First-principles data

Within GGA-PBE, WCr₃O₈ [Cmmm] ((001) plane strained biaxially by +0.8%) is found to have an electronic density of states near the Fermi level (within about 0.4 eV) of 0.246 states/eV per atom, a DOS spin polarization near E_F of 81.36 % and a highest spin magnetic moment among all atomic sites of 2.705 Bohr magnetons.
Within GGA-PBE, CsKNO8I [I-4m2] (+2.4% uniaxial strain along [110], other dimensions held) (remark: doubtful: the average over energy may be far from the value at the Fermi level itself, and can even change the other way) is found to have an electronic density of states near the Fermi level (within about 0.4 eV) of 0.639 states/eV per atom.